When a neutral Nb vacancy in Ba2TiNbO6 (Fm-3m) (40-atom cell, from the pure elements) is calculated with PET-MAD-S 1.6 (machine-learned potential), the formation energy E_f is 5.5 eV.
When neutral antisite In on the P sublattice (In_P) (site 4 of 4) in In₈P₄As₃Sb (P3m1) (pure-element reservoirs, 48-atom supercell) is calculated with N12 (remark: doubtful: it includes the strain energy of another functional's geometry), the formation energy E_f is 2.2 eV.